Calculated properties

| crystal | symmetry | system | functional | result | experimental value |
|---|---|---|---|---|---|
| TlSbP2S6 | P21 | - | AMSET without the carriers' screening of phonons (r2SCAN's bands fitted to HSE06's, with spin-orbit coupling) | n-type carrier mobility at 300 K computed with AMSET 5 cm²/Vs; maximum n-type power factor at 300 K (AMSET) 1.5 μW/(cm K²); S (AMSET, n_e = 10¹⁹ cm⁻³, T = 300 K) -320 uV/K; maximum figure of merit zT under electron doping at 300 K using an assumed lattice thermal conductivity 0.04; AMSET electron mobility along the second-best axis at 300 K 4 cm²/Vs; polar optical phonon scattering rate of electrons in the pure crystal at 300 K 280.5 per ps | - |
| Tl3AgTe2 | P21/c | - | AMSET without the carriers' screening of phonons (r2SCAN's bands fitted to HSE06's, with spin-orbit coupling) | n-type carrier mobility at 300 K computed with AMSET 276 cm²/Vs; maximum n-type power factor at 300 K (AMSET) 18.9 μW/(cm K²); S (AMSET, n_e = 10¹⁹ cm⁻³, T = 300 K) -146 uV/K; maximum figure of merit zT under electron doping at 300 K using an assumed lattice thermal conductivity 0.26; AMSET electron mobility along the second-best axis at 300 K 275 cm²/Vs; polar optical phonon scattering rate of electrons in the pure crystal at 300 K 36.2 per ps | - |
| ZnAl2GeN4 | Pmn21 | temperature: 300, bands: hse06, carriers: electrons, doping: 19 | AMSET without the carriers' screening of phonons (r2SCAN's bands fitted to HSE06's, with spin-orbit coupling) | n-type carrier mobility at 300 K computed with AMSET 758 cm²/Vs; AMSET electron mobility along the second-best axis at 300 K 767 cm²/Vs; relative contribution of polar optical phonons to electron scattering in the pure crystal at 300 K 74 %; polar optical phonon scattering rate of electrons in the pure crystal at 300 K 6.2 per ps; electron drift mobility μ computed using AMSET at a carrier density of 10¹⁹ cm⁻³ and 300 K 154 cm²/Vs; AMSET n-type conductivity at 300 K for n = 10¹⁹ cm⁻³ 248 S/cm | - |
| Cu2ZnGeTeS3 | Cm | - | AMSET without the carriers' screening of phonons (r2SCAN's bands fitted to HSE06's, with spin-orbit coupling) | n-type carrier mobility at 300 K computed with AMSET 621 cm²/Vs; maximum n-type power factor at 300 K (AMSET) 7.4 μW/(cm K²); S (AMSET, n_e = 10¹⁹ cm⁻³, T = 300 K) -133 uV/K; maximum figure of merit zT under electron doping at 300 K using an assumed lattice thermal conductivity 0.17; AMSET electron mobility along the second-best axis at 300 K 617 cm²/Vs; polar optical phonon scattering rate of electrons in the pure crystal at 300 K 13.1 per ps | - |
| monoclinic copper germanium sulphide | - | - | AMSET without the carriers' screening of phonons (r2SCAN's bands fitted to HSE06's, with spin-orbit coupling) | n-type carrier mobility at 300 K computed with AMSET 906 cm²/Vs; maximum n-type power factor at 300 K (AMSET) 7.4 μW/(cm K²); S (AMSET, n_e = 10¹⁹ cm⁻³, T = 300 K) -125 uV/K; maximum figure of merit zT under electron doping at 300 K using an assumed lattice thermal conductivity 0.20; AMSET electron mobility along the second-best axis at 300 K 826 cm²/Vs; polar optical phonon scattering rate of electrons in the pure crystal at 300 K 7.7 per ps | Cu2GeS3 (tetragonal): electron mobility = 360 cm²/(V s) (298 K) |
| In4Se3S | Cm | temperature: 300, bands: hse06, carriers: electrons, doping: 19 | AMSET without the carriers' screening of phonons (r2SCAN's bands fitted to HSE06's, with spin-orbit coupling) | n-type carrier mobility at 300 K computed with AMSET 489 cm²/Vs; AMSET electron mobility along the second-best axis at 300 K 448 cm²/Vs; relative contribution of polar optical phonons to electron scattering in the pure crystal at 300 K 97 %; polar optical phonon scattering rate of electrons in the pure crystal at 300 K 23.4 per ps; electron drift mobility μ computed using AMSET at a carrier density of 10¹⁹ cm⁻³ and 300 K 227 cm²/Vs; AMSET n-type conductivity at 300 K for n = 10¹⁹ cm⁻³ 363 S/cm | - |
| ZrSe2 | P-3m1 | - | AMSET (r2SCAN's bands fitted to HSE06's, with spin-orbit coupling) | n-type carrier mobility at 300 K computed with AMSET 47 cm²/Vs; maximum n-type power factor at 300 K (AMSET) 35.6 μW/(cm K²); S (AMSET, n_e = 10¹⁹ cm⁻³, T = 300 K) -312 uV/K; maximum figure of merit zT under electron doping at 300 K using an assumed lattice thermal conductivity 0.60; AMSET electron mobility along the second-best axis at 300 K 60 cm²/Vs; polar optical phonon scattering rate of electrons in the pure crystal at 300 K 76.9 per ps | - |
| SbSiTe3 | R-3 | - | AMSET without the carriers' screening of phonons (r2SCAN's bands fitted to HSE06's, with spin-orbit coupling) | n-type carrier mobility at 300 K computed with AMSET 438 cm²/Vs; maximum n-type power factor at 300 K (AMSET) 4.4 μW/(cm K²); S (AMSET, n_e = 10¹⁹ cm⁻³, T = 300 K) -105 uV/K; AMSET electron mobility along the second-best axis at 300 K 606 cm²/Vs; polar optical phonon scattering rate of electrons in the pure crystal at 300 K 25.5 per ps; relative contribution of polar optical phonons to electron scattering in the pure crystal at 300 K 95 % | - |